Compound & Space group & Case & Functional & Remark & Result & measured \\
\hline
V$_7$Zn & R-3m & - & r2SCAN & - & bulk modulus B$_0$ 135 GPa & - \\
PdIn$_{31}$S$_{32}$ & Cm & - & r2SCAN & the magnetic order is undecided & max. atomic moment 0.49 μ_B; μ_0M_s 0.01 T; energy change from FM to the most stable non-FM ordering 0.0 meV per magnetic atom & - \\
hR6-CaSi$_2$ & - & (10-17) facet & r2SCAN+rVV10 & - & surface energy σ 0.95 J m⁻² & - \\
Ba$_4$SrSn$_5$O$_{15}$ & P4/mmm & - & r2SCAN & - & ionisation energy of a hydrogen-like donor 7.1 meV; hydrogenic donor radius 45.9 Å; effective static dielectric constant seen by a point charge 22.3 & - \\
GaSn$_2$Bi & I-42d & - & PBEsol & - & E$_f$ 0.08 eV/atom & - \\
Tb2PdAg & P4/mmm & (102) surface & r2SCAN & - & vacuum work function 3.19 eV & - \\
Mo$_2$Co$_3$Si & P6$_3$/mmc & (0001) facet & BEEF-vdW, on RPBE's structures & - & adsorption energy ΔE_H calculated with the BEEF-vdW functional -0.48 eV; adsorption energy ΔE_Cl calculated with the BEEF-vdW functional -1.60 eV; BEEF-vdW adsorption energy of H relative to that of Cl 1.12 eV & - \\
Ba$_2$Ru$_7$O$_{18}$ & P-1 & interstitial B (B$_{\mathrm{i}}$) & r2SCAN+U & - & B binding energy (one added atom) 4.14 eV; effective volume of one added boron atom 8.7 Å³; change in the cell's net magnetic moment due to a single boron interstitial 3 μ_B & - \\
CaSc2Te4 & C2/m & - & r2SCAN+rVV10 & - & volume per atom 31.6 Å^3/atom & - \\
CuCd2GaSe4 & I-42m & - & HSE06+D3 & - & E$_f$ -0.62 eV/atom & - \\
Cu$_2$InAlSeS$_3$ & P1 & - & DD-r2SCANH with spin-orbit coupling & - & computed E$_g$ 1.99 eV & - \\
CdIn2SnAs4 & I-42m & (110) surface & RPBE & - & surface energy σ 0.36 J m⁻² & - \\
cubic double perovskite Ba$_2$MgWO$_6$ & - & - & r2SCAN+rVV10 & - & magnetization M 0.00 μ_B/atom & - \\
Mg$_2$GeS$_4$ & Pnma & Ge-site Ga (Ga$_{\mathrm{Ge}}$) & r2SCAN, against HSE06's band edges & - & acceptor ionization energy ΔE$_A$ from the valence band edge 0.75 eV & - \\
BaSi(PO4)2 & C2/m & - & the study of doping limits (r2SCAN, against HSE06's band edges) & - & n-type doping limit below the CBM 2.66 eV; lowest Fermi level attainable by p-type doping, referenced to the VBM 0.76 eV & - \\
PmBi2 & Pnma & (210) surface & r2SCAN & - & vacuum work function 4.01 eV & - \\
Ti$_2$SnO$_6$ & C2/m & - & r2SCAN+U & - & magnetization M 0.00 μ_B/atom & - \\
K$_2$MgSnTe$_4$ & I-42m & - & r2SCAN+rVV10 & - & volume per atom 33.8 Å^3/atom & - \\
orthorhombic Ni$_2$Si & - & - & LDA & - & bulk modulus B$_0$ 235 GPa & bulk modulus = 147 GPa (Pbnm, third-order Birch-Murnaghan fit to 75 GPa, X-ray diffraction) \\
Ag2CdSiTe4 & I-4 & - & HSE06+D3 & - & magnetization M 0.00 μ_B/atom & - \\
La$_4$IrAg & F-43m & - & r2SCAN & - & volume per atom 29.7 Å^3/atom & - \\
In$_2$S$_5$ & C2/m & - & r2SCAN+rVV10 & - & computed E$_g$ 1.26 eV & - \\
Sr8Hf7GeN16 & C2/m & no spin & r2SCANh & - & theoretical density 8.29 g/cc & - \\
SrV2O6 & Pnma & - & r2SCAN+U & - & magnetization M 0.00 μ_B/atom & - \\